According to harmonic transition-state theory on RPBE//rev-vdW-DF2, the reaction Ru(Me-amd)2(CO)2* → Ru(Me-amd)2(CO)* + CO* on Ru(10-15) precovered with 5.9 CH3 per nm² (1.69 nm² cell, Me-amd: N,N'-dimethylacetamidinate) (remark: the saddle has no imaginary mode on a rigid slab; the layer rearranges into a higher form than its reference, and a lower one may exist; the search may have missed a lower arrangement of the layer; may be too fast, as any rise to the separated fragments isn't counted) has a log10 of the reactive sticking coefficient at 300 °C, neglecting site blocking by the layer of -48.4.
At the harmonic transition-state theory on r2SCAN+rVV10//rev-vdW-DF2 level, the reaction Ir(cod)(Cp)* → Ir(Cp)* + cod* on Ir(211) precovered with 7.7 NH per nm² (1.82 nm² cell, cod: 1,5-cyclooctadiene) (remark: the same calculation in rev-vdW-DF2 missed its lab check on clean surfaces' barriers; DFT didn't follow the whole path; may be too fast, as any rise to the separated fragments isn't counted) shows a log10 of the reactive sticking coefficient at 300 °C, neglecting site blocking by the layer of -15.0.